pair of neutral In and Sn atoms in vacuum, lowest state found, referenced to the free atoms by scalar-relativistic PBE0 (remark: not checked against measurements) -> interaction energy (0.8 Å apart) 689.5 eV, interaction energy (0.9 Å apart) 438.9 eV, interaction energy (1 Å apart) 283.1 eV, interaction energy (1.1 Å apart) 182.1 eV, interaction energy (1.2 Å apart) 116.9 eV, interaction energy (1.3 Å apart) 75.17 eV